ωB97M-V//r2SCAN+rVV10 with a CCSD(T) cluster correction predicts that the reaction O-SiH(NMe2)2* + NH3 → O-SiH(NH2)(NMe2)* + HNMe2 (co-reactant's ligand exchange; following O-H* + SiH(NMe2)3 → O-SiH(NMe2)2* + HNMe2; the grafted Si is bonded to one O of the surface) on α-cristobalite SiO2(101) with 4.9 single silanols per nm² (1.63 nm² cell) (remark: r2SCAN+rVV10 missed its lab check on barriers; a higher saddle may lie on the way; the saddle covers only a later part of the step; the saddle may be that of another motion) has an activation energy with respect to the adsorbed reactant of 0.69 eV, a transition state energy with respect to the isolated reactants of 0.03 eV, a backward barrier from the adsorbed products of 0.55 eV and an overall reaction barrier, maximum energy rise from any state to a subsequent state, including product desorption of 0.89 eV.